Calculated properties

α-cristobalite SiO₂(101) with 4.9 Q³ silanols/nm², Si atom (in C4H11NSi; bonded to N and 2 C, and to O of the surface) of the adsorbed product of the step O-SiMe2(NMe2)* + H → O-SiMe(NMe2)(CH2)* + H2 (earlier: SiMe2(NMe2)2 binds at O-H and loses NMe2 as HNMe2), coverage = 0.61/nm2; HSE06 ΔSCF on r2SCAN+rVV10 geometries (remark: not checked against measurements; the product may have lower forms); Si 2p3/2 core-level shift (CLS) referenced to Si with 2 N and 2 C bonded neighbours in an isolated SiMe2(NMe2)2 molecule: 1.21 eV